DFT results

Within HSE, a ZrNH(110) slab (#216) (3.5 Å film) is found to have an ionisation energy of 5.51 eV. Within DFT-LDA, a (001)-oriented slab of Ag3Au4La2 (about 7 Å thick (on the ordered crystal's own axes), with Zn for the outermost Au) is found to have a WF of 3.86 eV. A (100) slab of BaAl2S4 (barium thioaluminate) (#97) (3.8 Å film) was studied in DFT-LDA (remark: doubtful: it includes the strain energy of another functional's geometry), where its surface energy per unit area equals 0.36 J/m^2. A sheet of MnS2 (R-3m) (1 layer) was studied in PBEsol+DMFT, where its maximum long-time d-shell magnetic moment in the paramagnetic phase equals 2.947 μB and its largest instantaneous d-electron local moment equals 3.212 μB. Within vdW-DF-C09, CuSr2SO2 (#71) is found to have a ΔEf of -1.95 eV/atom. Within GGA-PBEsol, RuMnYC2 (#119) is found to have a unit-cell parameter a of 3.624 Å and a c-axis length of 9.471 Å. Within LAK, a neutral Al vacancy in Al2BAs3 (I-4m2) (30-atom cell, from the pure elements) (remark: doubtful: it includes the strain energy of another functional's geometry) is found to have an E_f of 3.00 eV. A substitutional vanadium impurity at the U site in U3BaK4O12 (#229) (1 in 6) was studied in GGA-PBEsol, where its unit-cell parameter a equals 8.700 Å, its doped-site bond distance d_avg, averaged over the 2 nearest neighbours equals 1.767 Å and its volumetric strain based on volume per atom equals -2.861 %. Within PET-OMAD-S (machine-learned potential), a neutral Pt-on-Al antisite (5-fold site) in BaPtAl6 (P4/mmm) (32-atom cell, from the pure elements) is found to have an E_f of -1.91 eV. Neutral C on the N site (C_N) in CoCN2 (cobalt carbodiimide) (#194) (32-atom cell) was studied in r²SCAN, where its average outward movement of the atoms coordinating the defect site equals 0.046 Å and its largest atomic shift in the host crystal equals 0.057 Å. Within GGA-PBEsol, Pd substituting for Mg in MgB4 (Pnma) (1 in 8) (remark: doubtful) is found to have a substitutional energy of 1.88 eV. Neutral Ti on the Ir site (Ti_Ir) in Ir2Ti3Ge3 (#189) (24-atom cell, from the pure elements) was studied in vdW-DF2, where its E_f equals 1.60 eV. Within GGA-PBEsol, ordered GaAs0.6Sb0.4 (#119) (remark: doubtful: it includes the strain energy of another functional's geometry) is found to have a ΔEf of -0.22 eV/atom. Within r²SCAN+rVV10, a BeSr3N2O(110) slab (#123) (10.6 Å film) is found to have a surface energy per unit area of 0.74 J/m^2. Within HSE, a substitutional Hf impurity at the Ti site (Hf_Ti) (site 1 of 3) in Pt5Ti5Ge2Si3 (#44) (20% Hf) is found to have a calculated largest gap near EF of 1.701 eV and a calculated gap between the highest occupied and lowest unoccupied levels of 1.701 eV. Fe4As3PSe4 (#1) was studied in MACE-MPA-0 (machine-learned potential), where its compression modulus equals 130 GPa.